DFT results

Compound, Space group, Case, Method, Remark, Defect formation enthalpy ΔHf [eV]
wurtzite ZnTe, No. 186, "neutral vacant tellurium site, 36-site supercell, μ_Te at the Te-rich limit", MACE-MPA-0 (machine-learned potential), -, 3.09
WMo4C5, Amm2, "neutral W-on-Mo antisite (site 2 of 2), 30-atom cell, from the pure elements", PBEsol, -, -0.04
In2AlGaO6, R3, "neutral Li interstitial, 40-atom cell, from the pure elements", PBE, -, 0.01
ordered Ge0.25Si0.75O2, No. 81, "neutral vacant silicon site (site 2 of 2), supercell size: 24 atoms, reference: pure elements", LAK, doubtful: it includes the strain energy of another functional's geometry, 16.16